Ti2Ni4GaAl (P-3m1) was studied in r²SCAN, where its mean Bader charge on titanium atoms equals 1.48 e, its mean Bader charge on nickel atoms equals -1.21 e, its mean Bader charge on gallium atoms equals 0.08 e and its mean Bader charge on aluminum atoms equals 1.79 e.